{"formula": "Cu2Sb-type AlMnGe", "sg": "P4/nmm", "xc": "PBEsol+SOC", "average DOS within approximately ±0.2 eV of the Fermi level [states/eV per atom]": 0.563, "maximum site-projected spin moment [μB]": 1.793, "magnitude of the largest atomic orbital magnetic moment [μB]": 0.020, "measured": "ordered moment 1.7 μB (Cu2Sb type, for Mn, M(I) site)"}